## CuZnPb₂O₆ (R3)
r²SCAN results
remark: doubtful: it includes the strain energy of another functional's geometry
heat of formation: -1.0 eV/atom

## PbSrZr₂O₆ (R3m)
PBEsol results
heat of formation: -3.0 eV/atom

## ScBi₂AlO₆ (R3)
PBEsol results
heat of formation: -2.3 eV/atom

## Hf5ZrN6 (C2/m)
LAK results
remark: doubtful: it includes the strain energy of another functional's geometry
heat of formation: -1.8 eV/atom